formula & symmetry & system & functional & remark & result \\
\hline
c-[C(CH$_3$)CCCHCH(O)]* + O* → c-[C(CH$_2$)CCCHCH(O)]* + OH* on Ir(100) & - & - & harmonic transition-state theory on optB88-vdW//rev-vdW-DF2 & the same calculation in rev-vdW-DF2 missed its lab check on barriers & base-10 logarithm of the per-site forward rate constant in s⁻¹ at 200 °C and unit coverages 2.8; base-10 logarithm of the per-site forward rate constant in s⁻¹ at 300 °C and unit coverages 4.6; base-10 logarithm of the per-site forward rate constant in s⁻¹ at 400 °C and unit coverages 5.8; log10(k$_{rev}$/s⁻¹) at 300 °C, per site at unit coverages 4.4 \\
hydroxylated α-Al$_2$O$_3$(0001) slab carrying 15.3 bridging OH groups per square nanometer of surface & - & surface O atom (bonded to 2 Al, and to Ga of the adsorbate; accepting an H bond from O; 0.1 Å above the adsorbate-free surface's top heavy atom) beside the adsorbed product of the step O-H* + Ga2Cl6 → O-Ga2Cl5* + HCl, coverage = 0.73/nm2 & HSE06 ΔSCF on r2SCAN+rVV10 geometries & its lab check passed, but had no case like this; the product may have lower forms & BE(O 1s) relative to E$_{vac}$ of the surface prior to adsorption (single-line experimental calibration) 534.13 eV; O 1s core-level shift with respect to the substrate line -0.02 eV \\
amorphous Ga-Zn oxide (Ga:Zn = 5:1) & - & O atom (bonded to 3 Ga; 3.50 Å from the defect) at interstitial H (charge +1; as a hydroxyl; nearest metals Ga at 2.5 Å, Ga at 2.6 Å, Ga at 3.1 Å, Ga at 3.4 Å and Ga at 3.5 Å) & r²SCAN & not checked against measurements; a learned potential made the glass; without the cell's charged background, about 0.2 eV higher per unit of positive charge; with the core hole its sign may differ & initial-state O 1s core-level binding energy shift relative to the O average in the defect-free film -0.03 eV; O 1s BE shift (initial state only, same atom, defective minus pristine) 0.21 eV \\
monoclinic HfO2(001) between Ti3AlC(001) electrodes & - & C atom (bonded to 6 Ti at 2.03 to 2.16 Å; 4.1 Å from the defect's centre; 2.0 Å into the electrode from the electrode's outer plane) at N on C's site (2.1 Å into the electrode from the electrode's outer plane) in a stack & PBEsol ΔSCF on r2SCAN geometries & atoms' shifts narrowly missed their lab check; one small model of the interface; the stack's own moments are left out & C 1s core-level shift relative to the same atom in the defect-free structure 0.02 eV; C 1s core-level shift in the initial-state approximation, with respect to the same atom in the absence of the defect 0.02 eV; final-state relaxation contribution to the C 1s BE shift vs. the same atom with no defect 0.00 eV \\
the reaction Ti(CH3CH(CH3)O)4* → Ti(CH3CH(CH3)O)3(CH3C(CH3)O)* + H* on Si-terminated C54-TiSi2(111) precovered with 4.4 I per nm² & - & 1.82 nm² cell & RPBE//rev-vdW-DF2 & it binds differently on the clean surface & E$_{TS}$(covered) − E$_{TS}$(clean), both relative to the gas phase 0.79 eV \\
rutile TiO$_2$, clean (110) surface & - & ordered monolayer of the carboxylic acid C13H26O2 (R-COOH → RCOO* + H*, R = dodecyl, H* on a surface anion) & r2SCAN+rVV10 on rev-vdW-DF2 geometries & not checked against measurements; sensitive to the slab's thickness; a small difference, which magnifies errors; at one density or more, not every molecule is bonded to the surface; at one density or more, protons moved, so the layer isn't quite the equation's product & grafting energy per additional molecule between grafting densities of 3.49 and 5.23 nm⁻² (negative = favourable) -1.8 eV \\
third transition state in the aqueous cleavage of the Si-Si bond of SiF3-SiH3 (a cluster model of silicon) by OH⁻ with N(CH3)4⁺ & - & 3 further explicit waters, etchant at 1 mol/L, its parts already together, associative path; at this point: 2 H transfers & B3LYP-D4/C-PCM & - & silicon–silicon separation along the bond to the leaving group 4.927 Å; abs(ν$_{imag}$) 1102 cm-1 \\
zircon-type ZrSiO$_4$ & - & (Al$_{\mathrm{Si}}$ + v$_{\mathrm{O}}$) complex, charge 0, spin 1/2, about Cs symmetry, nucleus: O with 1 Al at 1.72 Å and 2 Zr at 2.05 to 2.22 Å, 1.72 Å from the atom with the most spin, mean of 2 alike & PBEsol on HSE06 geometries & - & Fermi contact hyperfine coupling a$_{iso}$ of ¹⁷O -12.2 MHz; anisotropic part b of the ¹⁷O hyperfine interaction (A∥ = a$_{iso}$ + 2b) -3.38 MHz; nuclear quadrupole coupling constant of ¹⁷O 1.33 MHz; spin-up minus spin-down electron count in the atom's Voronoi cell 0.022 electrons \\
amorphous gallium-zinc oxide (1:2 Ga:Zn) & - & O atom (bonded to 4 Zn; 2.48 Å from the defect) at an O vacancy (charge +2; the missing O was bonded to 4 Zn; nearest metals Zn at 1.9 Å, Zn at 2.1 Å, Zn at 2.4 Å, Zn at 3.0 Å and Zn at 3.3 Å) & r²SCAN & such values missed their lab check; a learned potential made the glass & ¹⁷O C_Q -1.70 MHz; electric field gradient asymmetry parameter 0.58 \\
non-crystalline In$_2$O$_3$ & - & In atom (with a share of the trapped electrons; neighbours O at 2.13, 2.23, 2.27 and 2.31 Å; nearest metal In at 2.85 Å; 1.89 Å from the defect) at an O vacancy holding one H (charge -1; as H on metal; the missing O was bonded to 3 In; nearest metals In at 1.7 Å, In at 1.9 Å, In at 2.2 Å, In at 3.3 Å and In at 3.7 Å) & LAK ΔSCF on r2SCAN geometries & not checked against measurements; a learned potential made the glass; the structure isn't a minimum in HSE06; it may ionize in a larger cell; metals trap two of the electrons, and in HSE06 such forms are almost never as stable as charge +1; without the cell's charged background, about 0.2 eV higher per unit of positive charge & ΔE$_B$(In 3d) with respect to the pristine-film In average -0.15 eV \\
bare AlAs(110) & - & reaction AsH2C(CH3)3(g) → AsH2* + C(CH3)3* (dissociative adsorption; AsH2 goes to the As atom and C(CH3)3 to the Al atom) at two bonded surface atoms (bare Al and bare As), 1.36 nm² surface cell & HSE06-D3(BJ)//r2SCAN+rVV10 & not checked against measurements & adsorption energy prior to reaction, negative for binding -1.42 eV; energy of the product relative to the separated reactants -1.22 eV \\
diamond:As (Fd-3m host, 3.12% As occupancy of the C sites, 5.5×10²¹ dopants per cm³) & - & neutral dopants on a regular lattice, r2SCAN cell of the dopant-free crystal, SOC off & TASK on r2SCAN geometries & the same calculation in HSE06 missed its lab check & Drude effective mass of the dopant-free host with as many conduction electrons, modelled with rigid bands 0.436 m0; ħω_p (unscreened, undoped host in the RBA, equal electron density) 4.19 eV \\
amorphous indium-gallium oxide (1:2 In:Ga) & - & O atom (bonded to 1 In and 2 Ga at 1.85 to 2.11 Å), pristine, quenched model 8 & LAK on r2SCAN geometries & such values missed their lab check; a learned potential made the glass & ¹⁷O C_Q 4.47 MHz \\
bare m-HfO$_2$(-111) surface & - & C atom (bonded to 3 H and N, and to Hf of the surface) of intact adsorbed ZrCp(NMe2)3, coverage = 0.76/nm2 & r2SCAN ΔSCF on r2SCAN+rVV10 geometries & its lab check passed, but had no case like this & BE(C 1s) relative to E$_{vac}$ of the surface prior to adsorption (single-line experimental calibration) 290.95 eV \\
VSi$_2$ & P6$_2$22 & nitrogen trapped by the vanadium vacancy, N at a site neighboring 4 Si & r²SCAN & rough, from a coarse k-mesh & relaxation volume ΔV$_{rel}$ 1.3 Å3 \\
amorphous Si$_{28}$B$_6$P$_4$O$_{75}$ (BPSG, 3 B : 2 P : 14 Si) & - & reaction P-O + H2S → P-SH + H-O of one molecule with one P-O bond, product of attack on P bonded to 4 O at one representative 1.57 Å bond, leaving O bonded to 1 P and 1 Si, 123° bond angle at that O & r2SCAN+rVV10 & the glass is a bond-switching model & distance of the departing oxygen atom from the attacked phosphorus atom 2.64 Å; interatomic distance from the attacked P center to the S of the reacting molecule 2.07 Å; S(molecule)–H(transferred) distance 2.88 Å; distance of the transferred hydrogen atom from the leaving oxygen atom 0.97 Å \\
clean GaSb(110) & - & reaction As(CH3)3(g) → As(CH3)2* + CH3* (dissociative adsorption; As(CH3)2 goes to the Sb atom and CH3 to the Ga atom) at two bonded surface atoms (bare Ga and bare Sb), 1.58 nm² cell & r2SCAN+rVV10 & - & Bader charge of the reacting Sb atom at the transition state -0.23 e; Bader charge of the reacting Ga atom at the transition state 0.52 e; Bader charge of the reacting As atom at the transition state 0.68 e; Bader charge of the reacting C atom at the transition state -0.35 e \\
Si(100)-(2×1):H with H–Si–Si–H dimers & - & surface Si atom (bonded to H and 2 Si; level with the adsorbate-free surface's top heavy atom) beside intact adsorbed OH, coverage = 0.85/nm2 & r2SCAN+rVV10 & a bond of the surface opens & bonded Si–H distance 1.49 Å; Si-Si bond distance 2.32 Å \\
gas-phase conversion of Ti(CH$_3$O)$_2$Cl$_2$ to Ti(CH$_3$O)$_3$Cl via protonolysis by CH$_3$OH with release of HCl & - & - & ωB97M-V//ωB97X-D3(BJ) & - & Eckart tunneling correction factor for the highest transition state at 100 °C 1; Eckart tunneling correction factor for the highest transition state at 200 °C 1; Eckart tunneling correction factor for the highest transition state at 300 °C 1; Eckart tunneling correction factor for the highest transition state at 400 °C 1 \\
TiTaN$_2$ & I4$_1$/amd & vacancy-mediated migration of Bi, alloy with ordered site occupancy, diffusing atom at a N lattice site, forming a pair with a missing N atom & PBEsol on r2SCAN geometries & the same calculation in r2SCAN missed its lab check; diffusion in real samples may be far faster & diffusion activation energy at the equilibrium vacancy concentration, N$_2$ reference 4.17 eV \\
clean Pt(111) & - & ordered monolayer of the phosphonic acid C11H26NO3P (R-PO(OH)2 → RPO3H* + ½ H2, R = 11-aminoundecyl), areal density 3.75 nm⁻², 1-molecule supercell & r2SCAN+rVV10 on rev-vdW-DF2 geometries & not checked against measurements & reaction energy per molecule relative to the uncoated surface and gas-phase molecules (negative = favorable) -2.03 eV; WF of the uncoated surface 5.84 eV \\
cubic diamond (C) & - & (N$_{\mathrm{C}}$ + v$_{\mathrm{C}}$) complex, total spin moment of 2 μB in the -1 charge state and 1 μB in the -2 charge state & DD-r2SCAN + one-dimensional multiphonon theory with HSE06 coupling & from an extrapolated curve; other routes probably dominate; such values missed their lab check badly, and real capture can be far faster & direct multiphonon-emission cross section for conduction-band electron capture at room temperature, q = -1 1.6e-20 cm² \\
amorphous InGaZnO_x (In/Ga/Zn molar ratio 2/3/1) & - & metal with a share of the trapped electrons at interstitial H (charge -1; with two electrons trapped on metals) & HSE06 ΔSCF on r2SCAN geometries & not checked against measurements; a learned potential made the glass; without the cell's charged background, about 0.2 eV higher per unit of positive charge; some sites may ionize in a larger cell; some sites include a lasting rearrangement of the glass; most sites are probably less stable than at charge +1 & Zn 2p XPS binding-energy shift from the element's average in the defect-free film (mean over 4 Zn-occupied sites) -0.46 eV; minimum Zn 2p core-level binding-energy shift over 4 Zn sites (relative to the Zn mean in the defect-free film) -0.76 eV; Zn 2p core-level binding energy shift relative to the Zn average in the defect-free film (maximum over 4 sites where the atom is Zn) 0.18 eV \\
α-cristobalite SiO$_2$(101) with single silanols (one OH per surface Si) at 4.9 per nm² & - & reaction O-Mn(C5H5)* + H2S → O-Mn(SH)* + CpH (co-reactant's ligand exchange; following O-H* + MnCp2 → O-Mn(C5H5)* + CpH; the grafted Mn is bonded to one O and one OH of the surface), 1.63 nm² surface cell & transition-state theory on r2SCAN+rVV10 & this method missed its lab check on barriers; the reference surface isn't in its lowest form; the reference surface relaxed to a lower form & log₁₀ of the rate of crossing the barrier from the gas, per free site, in s⁻¹, at p = 1 Torr and T = 100 °C 4.3; log₁₀ of the rate of crossing the barrier from the gas, per free site, in s⁻¹, at p = 1 Torr and T = 200 °C 3.8; log₁₀ of the rate of crossing the barrier from the gas, per free site, in s⁻¹, at p = 1 Torr and T = 300 °C 3.5; log₁₀ of the rate of crossing the barrier from the gas, per free site, in s⁻¹, at p = 1 Torr and T = 400 °C 3.3; log10 k (s⁻¹) for barrier crossing from the adsorbed state, 100 °C 8.2; log10 k (s⁻¹) for barrier crossing from the adsorbed state, 200 °C 9.0 \\